Computed values

formula & symmetry & system & method & remark & result \\
\hline
Cs2Rb4Au6SbAs3 & Pm & - & r2SCAN0 & doubtful: it includes the strain energy of another functional's geometry & energy of mixing from CsRb2Au3Sb2 and CsRb2Au3As2 in the R-3m structure 1.891 meV/atom \\
copper metagermanate & - & V_Ge× in a sheet, 30-atom simulation cell, with respect to the elemental phases & GAM & not the ground state; doubtful: it includes the strain energy of another functional's geometry & formation energy 7.85 eV \\